Calculated properties

LiNbO3-type zinc metatitanate; BSE on r²SCAN; O K-edge linear dichroism 1.16 Mb; Bethe-Salpeter exciton binding energy E_b of the first O 1s absorption peak 1.6 eV
Li2SrPbO4 in I-42m, #121; BSE on r²SCAN; O K-edge linear dichroism 0.59 Mb; Bethe-Salpeter exciton binding energy E_b of the first O 1s absorption peak 1.4 eV
Ba2Sn3O8 in C2/m, #12; BSE on r²SCAN; O K-edge linear dichroism 1.70 Mb; Bethe-Salpeter exciton binding energy E_b of the first O 1s absorption peak -1.3 eV
orthorhombic calcium titanium oxide; BSE on r²SCAN; O K-edge linear dichroism 1.27 Mb; Bethe-Salpeter exciton binding energy E_b of the first O 1s absorption peak 0.4 eV
LiNbO3-type lithium tantalate; BSE on r²SCAN; O K-edge linear dichroism 0.80 Mb; Bethe-Salpeter exciton binding energy E_b of the first O 1s absorption peak 1.1 eV
cadmium metastannate in Pnma, #62; BSE on r²SCAN; O K-edge linear dichroism 0.57 Mb; Bethe-Salpeter exciton binding energy E_b of the first O 1s absorption peak -2.9 eV
Sr3ScRhO6 in R-3c, #167; BSE on r²SCAN; O K-edge linear dichroism 1.06 Mb; Bethe-Salpeter exciton binding energy E_b of the first O 1s absorption peak 2.2 eV
AlOF in Pnma; BSE on r²SCAN; O K-edge linear dichroism 1.04 Mb; Bethe-Salpeter exciton binding energy E_b of the first O 1s absorption peak 0.0 eV
HoZnAsO in P4/nmm, #129; BSE on r²SCAN; O K-edge linear dichroism 0.78 Mb; Bethe-Salpeter exciton binding energy E_b of the first O 1s absorption peak -0.5 eV
NbVO5 in Pnma; BSE on r²SCAN; O K-edge linear dichroism 1.41 Mb; Bethe-Salpeter exciton binding energy E_b of the first O 1s absorption peak 1.1 eV
SrBi2Ta2O9 in I4/mmm; BSE on r²SCAN; O K-edge linear dichroism 1.50 Mb; Bethe-Salpeter exciton binding energy E_b of the first O 1s absorption peak -0.4 eV
wolframite-type indium vanadate in P2/c, #13; BSE on r²SCAN; O K-edge linear dichroism 3.03 Mb; Bethe-Salpeter exciton binding energy E_b of the first O 1s absorption peak 1.4 eV
Mg3WO6 in R-3; BSE on r²SCAN; O K-edge linear dichroism 0.49 Mb; Bethe-Salpeter exciton binding energy E_b of the first O 1s absorption peak 2.4 eV
Ce2ZrO6 in P-3m1, #164; BSE on r²SCAN; O K-edge linear dichroism 1.11 Mb; Bethe-Salpeter exciton binding energy E_b of the first O 1s absorption peak 0.6 eV
LuAM (LuAM); BSE on r²SCAN; O K-edge linear dichroism 2.00 Mb; Bethe-Salpeter exciton binding energy E_b of the first O 1s absorption peak 0.0 eV
Ba2PbCeO6 in R-3, #148; BSE on r²SCAN; O K-edge linear dichroism 0.159 Mb; Bethe-Salpeter exciton binding energy E_b of the first O 1s absorption peak 0.8 eV
perovskite HoGaO3; BSE on r²SCAN; O K-edge linear dichroism 1.77 Mb; Bethe-Salpeter exciton binding energy E_b of the first O 1s absorption peak -0.9 eV
huntite-type yttrium gallium borate; BSE on r²SCAN; O K-edge linear dichroism 2.28 Mb; Bethe-Salpeter exciton binding energy E_b of the first O 1s absorption peak 1.0 eV
chromium(VI) oxide in Ama2, #40; BSE on r²SCAN; O K-edge linear dichroism 2.99 Mb; Bethe-Salpeter exciton binding energy E_b of the first O 1s absorption peak 1.7 eV
baddeleyite-type niobium oxynitride in P2_1/c, #14; BSE on r²SCAN; O K-edge linear dichroism 1.14 Mb; Bethe-Salpeter exciton binding energy E_b of the first O 1s absorption peak 0.1 eV
scandium aluminate perovskite; BSE on r²SCAN; O K-edge linear dichroism 0.78 Mb; Bethe-Salpeter exciton binding energy E_b of the first O 1s absorption peak 0.9 eV
BiCuW2O8 in P-1; BSE on r²SCAN; O K-edge linear dichroism 4.79 Mb; Bethe-Salpeter exciton binding energy E_b of the first O 1s absorption peak 1.4 eV
Ba3In2O5Cl2 in I4/mmm, #139; BSE on r²SCAN; O K-edge linear dichroism 1.47 Mb; Bethe-Salpeter exciton binding energy E_b of the first O 1s absorption peak -2.1 eV
Y6WO12 in R-3, #148; BSE on r²SCAN; O K-edge linear dichroism 0.73 Mb; Bethe-Salpeter exciton binding energy E_b of the first O 1s absorption peak -1.0 eV